DFT results

La2NiZnO6 in R-3 | LDA (remark: doubtful: it includes the strain energy of another functional's geometry) | E$_f$ -2.56 eV/atom